Formula & Space group & Case & Theory & Remark & Result \\
\hline
cubic SrTiO3 & Pm-3m & N on O's site & HSE06 hybrid DFT & - & distance from the N atom to its nearest neighbour, O (charge +3) 1.25 Å; displacement of the N atom from the lattice site (charge +3) 0.33 Å; distance from the N atom to its nearest neighbour, O (charge +2) 1.34 Å; displacement of the N atom from the lattice site (charge +2) 0.11 Å; distance from the N atom to its nearest neighbour, Ti (charge -1) 1.85 Å; displacement of the N atom from the lattice site (charge -1) 0.01 Å \\
TaCl$_5$ on Si(111) terminated by one H atom per surface Si atom & - & adsorbed as the whole molecule, 0.87 per square nanometre & rev-vdW-DF2//r2SCAN+rVV10 & not checked against measurements & adsorption energy (negative if bound) -0.40 eV \\
clean C54-TiSi$_2$(001) slab & - & surface Si atom (bonded to 4 Ti, and to Ta of the adsorbate; 0.1 Å above the adsorbate-free surface's top heavy atom) beside reacted Ta(NMe2)5 (split into C8H24N4Ta (on Si and Ti) and C2H6N (on Ti)), surface coverage 0.64 nm⁻² & r2SCAN on r2SCAN+rVV10 geometries & the thin slab distorts; the surface is metastable, as it has a lower form; other products may be lower & Bader charge of Si (ground state) -0.68 e; Bader charge of Si (with the core hole, counting its charge) -1.13 e \\
Ti(CH3CH(CH3)O)4 adsorbed on N/Ti-terminated TiN(100) & - & - & rev-vdW-DF2 & - & zero-point energy change on adsorption 0.01 eV; net Bader charge on the adsorbate -0.84 e; work function change on adsorption (one adsorbate per 1.34 nm²) -0.67 eV; highest harmonic wavenumber of the adsorbate 3028 cm-1 \\
polar orthorhombic (Pca21) Hf0.5Zr0.5O2 with Al on 6.25% of the cation sites, Si on 3.12% of the cation sites and compensating vacancies on 1.56% of the O sites & - & stress-free, one quasi-random Zr15Hf14Al2SiO63 cell & DFT (PBEsol) & - & mean static permittivity (at fixed strain) 30.0; static permittivity along the long axis a (at fixed strain) 21.0; static permittivity along b (at fixed strain) 29.1; static permittivity along the polar axis c (at fixed strain) 40.1 \\
C-type Y$_2$O$_3$ & - & silicon-on-oxygen substitution (Si$_{\mathrm{O}}$), at the chemical-potential limit giving the lowest formation energy, Δμ(Si) = -0.2 eV, Δμ(O) = -5.38 eV (elemental references) & r2SCAN with HSE06 band edges & not checked against measurements & formation energy with Fermi level at valence band top (charge +3) -6.83 eV; formation energy with Fermi level at valence band top (charge +1) 0.55 eV; formation energy with Fermi level at valence band top (charge 0) 3.93 eV; formation energy with Fermi level at valence band top (charge -1) 8.74 eV; formation energy with Fermi level at valence band top (charge -2) 13.54 eV \\
amorphous indium gallium zinc oxide with an atomic ratio of In:Ga:Zn = 3:1:2 & - & Zn atom (neighbours O at 1.92, 2.00, 2.05 and 2.05 Å; H at 1.90 Å; nearest metal Ga at 3.00 Å; 1.9 Å from the defect) at interstitial H (charge 0; as H on metal; nearest metals Zn at 1.9 Å, In at 2.1 Å, In at 2.4 Å, Zn at 2.8 Å and In at 3.3 Å) & LAK on r2SCAN geometries & a learned potential made the glass; the structure isn't a minimum in HSE06; this form is never the stable one in HSE06 & net s spin on the atom (in its PAW sphere) -0.007 electrons; net p spin on the atom (in its PAW sphere) -0.009 electrons; net d spin on the atom (in its PAW sphere) 0.059 electrons \\
pair of neutral He and In atoms in vacuum & - & lowest-energy state found, with respect to the isolated atoms & scalar-relativistic r2SCAN & not checked against measurements & interaction energy (0.3 Å apart) 863.0 eV; interaction energy (0.35 Å apart) 595.0 eV; interaction energy (0.4 Å apart) 420.0 eV; interaction energy (0.45 Å apart) 304.0 eV; interaction energy (0.5 Å apart) 225.7 eV; interaction energy (0.6 Å apart) 133.0 eV \\
Ni1 P3 W2 & C2/m & r2SCAN-relaxed structure, b < c < a & r2SCAN meta-GGA & - & mean Fermi velocity 3.64 ×10⁵ m/s \\
the gas-phase dissociation NHCl⁻ → NCl + H⁻ & - & - & ωB97M-V//ωB97X-D3(BJ) & not checked against measurements & dissociation energy at 0 K 3.77 eV \\
RuCp2 adsorbed on Si0.5Ge0.5(100)-(2×1), with one Cl on each dimer atom & - & coverage 0.82 per nm², intact & HSE06-D3//r2SCAN+rVV10 & not checked against measurements; the gap nearly closes, so it's sensitive to the cell and method; one random arrangement of the alloy & adsorption energy (negative if bound) -0.56 eV \\
gaseous Hf(OiPr)3⁻ & - & anion of: triisopropoxohafnium & ωB97M-V//ωB97X-D3(BJ) & - & ground-state spin multiplicity 1 \\